Calculations on C5H8O3 (C2/c, no. 15) with TASK (remark: doubtful) yield a hole mass (harmonic mean over directions) of 3.267 m_e.